Simulation summary

The (010) surface of BaSrMg2 in Cm (6.1 Å film) was studied in PBE, where its surface formation energy equals 0.46 J m⁻².
Within PBEsol, the (11-20) surface of LiGaGe in P63mc (4.2 Å film) is found to have a surface formation energy of 0.76 J m⁻².
Within PBE, a (001)-cut slab of IrCoSi2 (ca. 9 Å thick, outermost iridium exchanged for platinum) is found to have an average nearest-neighbour interatomic distance of 2.369 Å, a height difference Δz between the highest and lowest atoms of 7.631 Å and a distance from a substituted site to the nearest host atom in the film of 2.397 Å.
The (11-20) surface of InGaSb2 in P3m1 (9.1 Å film) was studied in PBE, where its surface formation energy equals 0.30 J m⁻².
monoclinic PtNiO4 in C2/m, no. 12 was studied in LDA, where its computed band-gap energy equals 0.38 eV.
Within r2SCAN+D4, a monoclinic In2AlGaP4(010) slab in Cm, no. 8 (10.1 Å thick film) is found to have a VBM depth below vacuum of 5.58 eV.
Within SCAN, H(i) (q = 0) in rhombohedral ordered MgS0.5Se0.5 in R3m, no. 160 (32-atom simulation cell) is found to have a cell spin magnetic moment of 1 μB and a largest on-site spin moment of 0.299 μB.
a C49 HfGe2(001) slab (3.8 Å thick film) was studied in PET-OMat-S (machine-learned potential), where its surface formation energy equals 1.17 J m⁻².